compound & space group & system & method & remark & result \\
\hline
orthorhombic ZrNiSi & Pnma & r2SCAN structure, axes b < a < c & r2SCAN+SOC & - & ballistic conductance per area (across the (001) plane) 0.0806 ×10¹⁵ S/m²; ballistic conductance per area (across the (100) plane) 0.0619 ×10¹⁵ S/m²; ballistic conductance per area (across the (010) plane) 0.0910 ×10¹⁵ S/m²; ballistic conductance per area (across the (110) plane) 0.0868 ×10¹⁵ S/m²; ballistic conductance per area (across the (101) plane) 0.0753 ×10¹⁵ S/m²; ballistic conductance per area (across the (011) plane) 0.0901 ×10¹⁵ S/m² \\
Co-doped polar orthorhombic HfO$_2$ (Pca2₁) with Co on 6.25% of cation sites and charge-compensating vacancies on 3.12% of O sites & - & stress-free, one quasi-random Hf30Co2O62 cell, lowest unconstrained path found for polarization reversal in 32 formula units & r2SCAN+rVV10 & not checked against measurements & switching barrier 32.7 meV per formula unit \\
interstitial H in amorphous Ga-Zn-O with an Ga/Zn atomic ratio of 1/1 & - & 162-atom sample no. 8 & HSE06 + transition-state theory with r2SCAN prefactors & a learned potential made the glass; the activation energy is too high, to judge by measurements & activation energy of the defect's diffusivity (charge +1, 100 to 400 °C) 1.06 eV; log10 of the diffusivity's Arrhenius prefactor in cm²/s (charge +1, 100 to 400 °C) -1.8 \\
TaN (40$\bar{4}$1) twin boundary (WC type) & - & - & LAK + Landauer transport & the same calculation in r2SCAN missed its lab check on pure metals' clean boundaries; a lower structure may exist; sensitive to the cell, as the crystal has few channels & specific resistance 97.8 fΩ m²; mean electron reflection probability 73.6 %; Landauer conductance per area 0.007523 ×10¹⁵ S/m² \\
clean monoclinic ZrO$_2$($\bar{1}$11) surface & - & C atom (in C6H18N3Zr; bonded to 3 H and N; C-N 1.46 Å) of reacted Zr(NMe2)4 (split into C6H18N3Zr (on O and Zr) and C2H6N (on Zr)), coverage 0.75 per nm² & PBEsol ΔSCF on r2SCAN+rVV10 geometries & its lab check passed, but had no case like this; other products may be lower & core-level C 1s binding energy (from the vacuum level of the adsorbate-free surface, calibrated to one measured line) 289.94 eV \\
isolated neutral He–Lu atom pair & - & lowest electronic state found, classical scattering by the repulsive part of the potential, by centre-of-mass energy & scalar-relativistic MP2 & not checked against measurements; less sure, as one determinant describes the pair poorly & momentum-transfer cross section (at 100 eV) 1.70 Å²; momentum-transfer cross section (at 300 eV) 0.875 Å²; momentum-transfer cross section (at 1000 eV) 0.377 Å²; momentum-transfer cross section (at 3000 eV) 0.153 Å² \\
reactant complex of the gas-phase addition Ta((CH3)3CN)(N(CH3)2)3 + BH3 → TaH(BH2NC(CH3)3)(N(CH3)2)3 & - & singlet & PBE0-D3(BJ)//ωB97X-D3(BJ) & not checked against measurements & enthalpy at 298 K relative to the separated reactants -200.9 kJ/mol \\
amorphous Ga-Zn-O with Ga:Zn = 1:2 & - & Zn atom (neighbours O at 1.82, 1.84 and 2.23 Å; nearest metal Zn at 3.05 Å; 2.23 Å from the defect) at an O vacancy (charge +2; the missing O was bonded to 1 Ga and 3 Zn; nearest metals Ga at 2.1 Å, Zn at 2.2 Å, Zn at 2.4 Å, Zn at 3.1 Å and Zn at 3.1 Å) & LAK on r2SCAN geometries & such values missed their lab check; a learned potential made the glass & quadrupole coupling C_Q of ⁶⁷Zn -50.5 MHz; field-gradient asymmetry η 0.66 \\